Calculated properties

When Co₆NiPd in C2/m, #12 is calculated with r²SCAN, the ωp is 6.31 eV, the √⟨v_F²⟩ is 5.38 ×10⁵ m/s, the λ × ρ0 is 8.56 ×10⁻¹⁶ Ω m², the smallest intraband plasma frequency is 6.10 eV, the largest intraband plasma frequency is 6.43 eV and the ρ0λ along the best axis is 8.01 ×10⁻¹⁶ Ω m². We ran r2SCAN+U on LaMn₂O₆Sr in I4̄2m, #121 and found that its magnetic moment per atom is 0.70 μB per atom. We ran r2SCAN+U on double perovskite CoMnO₆Sm₂ and found that its number of electrons in occupied 5d states per Sm atom is 1.2, its barycentre of the filled part of the Sm 5d band referenced to the valence band edge Ev is -3.45 eV, its number of electrons in occupied 3d states per Co atom is 7.1, its barycentre of the filled part of the Co 3d band referenced to the valence band edge Ev is -2.74 eV, its number of electrons in occupied 3d states per Mn atom is 4.8 and its barycentre of the filled part of the Mn 3d band referenced to the valence band edge Ev is -4.23 eV. We ran r2SCAN+rVV10 shifted to the HSE06 gap on AgK₅P₂ in P6₃/mmc, #194 and found that its refractive index for 589 nm light polarised normal to the c axis is 2.64 and its refractive index along the c axis at 589 nm is 3.71. We ran r²SCAN on Ga₂O₄Sr in P2₁/c, #14 and found that its average QTAIM charge of Sr is 1.66 e, its average QTAIM charge of Ga is 1.90 e and its average QTAIM charge of O is -1.37 e. We ran r²SCAN on Ag₂AuMg₂Sc₂Tl in P4̄m2, #115 and found that its number of electrons in occupied 6s states per Tl atom is 1.6, its mean energy of the filled thallium 6s states measured from the Fermi level is -7.24 eV, its number of electrons in occupied 6p states per Tl atom is 3.2 and its mean energy of the filled thallium 6p states measured from the Fermi level is -2.43 eV. We ran r²SCAN on AgBa₂Pd in P2₁/m, #11 and found that its minimum Pd–Ag interatomic distance is 2.92 Å and its minimum Ba–Pd interatomic distance is 3.36 Å. We ran r2SCAN+U on tavorite FLiNiO₄S and found that its number of electrons in occupied 3d states per Ni atom is 8.2, its barycentre of the filled part of the Ni 3d band referenced to the valence band edge Ev is -2.00 eV, its number of electrons in occupied 3p states per S atom is 1.2, its barycentre of the filled part of the S 3p band referenced to the valence band edge Ev is -6.43 eV, its number of electrons in occupied 2p states per O atom is 5.0 and its barycentre of the filled part of the O 2p band referenced to the valence band edge Ev is -3.16 eV. We ran r²SCAN on Mg2CoIn8 in P4/mmm and found that its DOS at EF is 0.40 per eV per atom. We ran r2SCAN+U on Br₄Cs₂NpO₂ in C2/m, #12 and found that its minimum Np–O interatomic distance is 1.75 Å, its minimum Np–Br interatomic distance is 2.83 Å and its minimum Cs–O interatomic distance is 3.50 Å. We ran r2SCAN+rVV10 on BaBi₂CdRb₂ in Pmc2₁, #26 and found that its number of electrons in occupied 4p states per Rb atom is 6.0, its barycentre of the filled part of the Rb 4p band referenced to the valence band edge Ev is -12.50 eV, its number of electrons in occupied 5p states per Ba atom is 6.0, its barycentre of the filled part of the Ba 5p band referenced to the valence band edge Ev is -13.57 eV, its number of electrons in occupied 4d states per Cd atom is 10 and its barycentre of the filled part of the Cd 4d band referenced to the valence band edge Ev is -8.64 eV. When FrNaH2 in P4/nmm is calculated with r2SCAN shifted to the HSE06 gap, the refractive index in the long-wavelength limit is 1.75, the optical dielectric constant is 3.07, the refractive index n (λ = 589 nm) is 1.81, the double refraction at long wavelengths is 0.007, the birefringence at 589 nm is 0.007 and the Abbe number is 17. We ran r²SCAN on Cs₃F₃H₁₂N₄ in I4̄3d, #220 and found that its electric field gradient (EFG) Vzz at fluorine nuclei is 0.68 ×10²¹ V/m² and its F quadrupolar asymmetry parameter ηQ is 0.00. We ran r2SCAN+U on MgNiSnO(PO4)2 in Pnma and found that its me* is 0.52 m0. We ran r2SCAN+rVV10 shifted to the HSE06 gap on CsGeS₃Sc in P2₁/m, #11 and found that its theoretical onset–gap separation (E_onset − E_gap) is 0.10 eV, its threshold energy for direct absorption of 10 per micrometer is 2.63 eV, its α at 589 nm (direct transitions only) is 3.6 per μm and its ideal PCE at 0.5 μm absorber thickness (direct transitions only) is 23.8 %. When YMg2Zn2 in I4/mmm is calculated with r²SCAN, the electric field gradient (EFG) Vzz at yttrium nuclei is 4.23 ×10²¹ V/m², the Y quadrupolar asymmetry parameter ηQ is 0.00, the electric field gradient (EFG) Vzz at magnesium nuclei is -0.84 ×10²¹ V/m², the Mg quadrupolar asymmetry parameter ηQ is 0.00, the magnitude of the Mg quadrupole coupling constant is 4.03 MHz and the highest NQR transition frequency for Mg is 1.21 MHz.